Computed values

## orthorhombic Mg2TiSiN4 (Pmn21, no. 31), O on the N site (site 1 of 3), 1 in 16
AM05 results
remark: doubtful: it includes the strain energy of another functional's geometry
substitution energy: -1.26 eV

## triclinic ordered Cu2Si0.5Ge0.5S3 (P1, no. 1)
HSE06 results
mean distance from Ge to its 4 nearest neighbours: 2.248 Å